First-principles data

formula; case; theory; maximum pull-back force F_max(O(CH₃)) [eV/Å]; upward displacement of the O(CH₃) at maximum restoring force [Å]; θ of ejected O(CH₃) (from the normal, on clearing the surface) [degrees]; translational kinetic energy of O(CH₃) parallel to the surface at the moment of escape [eV]; rotation-vibration kinetic energy of the O(CH₃) fragment as it breaks free of the surface [eV]; lattice kinetic energy as the departing O(CH₃) clears the slab [eV]
α-cristobalite SiO2(101) with 4.9 OCH3 per nm²; recoil ejection of O(CH3) from the surface, kick along the outward normal to the group O(CH3) as a whole, which has 1 O-Si bond to the surface and whose O lies 1.83 Å below the highest atom, 1.63 nm² cell at 0 K, one trajectory after a recoil of 7.224 eV; r2SCAN molecular dynamics; 4.87; 0.500; 58; 0.44; 0.06; 0.76